O vacancy with added NH near the a-SiO2/a-InGaZnO4 interface, 6.4 Å into the a-InGaZnO4 from interface 1; HSE (remark: one site in one model; a metastable level; the glass itself may hold the carrier; this method missed its lab check); transition level above valence band of amorphous InGaZnO4 (+1/0): 0.99 eV